Simulation summary

We ran r2SCAN+U on CaLaCoNbO6 (Pc) and found that its modulus of rigidity (G) is 67.5 GPa, its Young's modulus of elasticity is 177 GPa, its negative ratio of transverse to axial strain is 0.31, its D_calc is 5.71 g/cm3, its bulk modulus of elasticity is 158 GPa and its A^U is 0.14.
We ran DFT-r2SCAN on Sc2Pt4AlGe (#38) and found that its NN Pt–Ge separation is 2.52 Å, its NN Pt–Al separation is 2.53 Å, its NN Sc–Al separation is 2.88 Å and its NN Sc–Pt separation is 2.88 Å.